Calculated properties

We ran HSE06 on lead substituting for germanium in ordered GeSe0.25S0.75 [No. 2] (chemically ordered alloy, 2i site, 3 S neighbors, mean bond length 2.44 Å) and found that its distance from the Pb atom to its nearest neighbour, S (charge 0) is 2.74 Å and its displacement of the Pb atom from the lattice site (charge 0) is 0.24 Å.